Simulation summary

formula; space group; theory; remark; longitudinal speed of sound in a polycrystal [km/s]; transverse speed of sound in a polycrystal [km/s]; elastic Debye temperature [K]
tetragonal ScNbCo₂; P4/mmm, No. 123; GGA-PBEsol; -; 5.019; 2.315; 319.1
rhombohedral CoPt₂Cu; R-3m, No. 166; GGA-PBEsol; -; 4.823; 2.504; 352.6
SrCa3MgIn3; R3m; GGA-PBEsol; -; 3.861; 2.243; 241.4
triclinic Ru₃Pt₃Ag₄Cu₄; P-1, No. 2; r2SCAN meta-GGA; -; 4.484; 2.242; 307.1
orthorhombic HfSnS₄; Imma, No. 74; GGA-PBEsol; -; 3.814; 2.237; 260.5
triclinic Sr₃Mg₃Sn₂O; P1, No. 1; r2SCAN meta-GGA; -; 3.866; 2.303; 254.1
cubic Ti₂CoCu; Fm-3m, No. 225; PET-OMat-S (machine-learned potential); -; 5.310; 2.128; 299.6
orthorhombic Zr₂Ag₂InSn₃; Fmmm, No. 69; GGA-PBEsol; -; 4.016; 1.909; 233.2
Ta2MoFe; Fm-3m; PET-OMat-S (machine-learned potential); -; 5.074; 2.695; 359.2
monoclinic In₂AlGa₃N₆; Pm, No. 6; PET-MAD-S 1.6+D3(BJ) (machine-learned potential); -; 6.932; 3.826; 549.0
Hf3Pb; Pm-3m; PET-OMat-S (machine-learned potential); -; 3.033; 1.341; 159.8
monoclinic Al₆P₅As; C2, No. 5; GGA-PBEsol; -; 7.436; 4.141; 498.9
half-Heusler LiMgAs; -; PET-OMAD-S (machine-learned potential); -; 5.648; 3.347; 410.7
spinel cadmium aluminate; -; r2SCAN meta-GGA; -; 7.478; 3.707; 565.8
CrMnSb2O8; Cmmm; GGA-PBEsol; not the ground state; 7.140; 3.844; 576.6
orthorhombic YSc₂Hf₃Ir₆; Immm, No. 71; GGA-PBEsol; -; 4.258; 2.014; 261.8
Ga2Sn4BiAs; I-4; GGA-PBEsol; -; 3.463; 1.854; 196.0
monoclinic Rh₄CoNi₅; C2/m, No. 12; GGA-PBEsol; -; 6.061; 3.267; 477.2
Fe3Pt4Ni2; C2/m; GGA-PBEsol; -; 4.909; 2.537; 359.9
Rb2NaYCl6; Fm-3m; r2SCAN meta-GGA; -; 3.779; 2.124; 226.7
Ca4CuNi3Si8; C2/m; GGA-PBEsol; -; 6.377; 3.660; 470.1
orthorhombic MnFe₃Co; Imm2, No. 44; GGA-PBEsol; doubtful; 7.005; 4.207; 639.6
cubic La₃CrO; Pm-3m, No. 221; MACE-MPA-0 (machine-learned potential); -; 3.531; 1.807; 201.8
orthorhombic ordered In₀.₆₂₅Ga₀.₁₂₅Al₀.₂₅As; Amm2, No. 38; PET-OMat-S (machine-learned potential); -; 4.330; 2.433; 267.8
cubic Ir₆Al₂B; Fm-3m, No. 225; PET-OMAD-S (machine-learned potential); -; 4.985; 2.514; 353.2
cubic TiTcCoSn; F-43m, No. 216; MACE-MPA-0 (machine-learned potential); -; 5.824; 3.088; 417.1
SrCa2Zn5Ga4; C2; GGA-PBEsol; -; 4.364; 2.525; 313.3
orthorhombic Ga₂AlAsP₂; C222₁, No. 20; GFN1-xTB (tight binding); -; 5.351; 3.026; 355.8
cubic RbCaH₃ (rubidium calcium hydride); Pm-3m, No. 221; PET-OMat-S+D3(BJ) (machine-learned potential); -; 4.716; 2.938; 368.2
cubic PdNi₅Se₈; F-43m, No. 216; MACE-MPA-0 (machine-learned potential); -; 4.397; 2.026; 256.6
orthorhombic Co₆Zn₂CdSi₃; Cmmm, No. 65; GGA-PBEsol; doubtful: it relaxed to a cell whose proportions differ from the given one's by over 8%; 6.239; 3.417; 505.2
orthorhombic FeIr₃Zn₂; Cmmm, No. 65; GGA-PBEsol; -; 4.858; 2.453; 345.8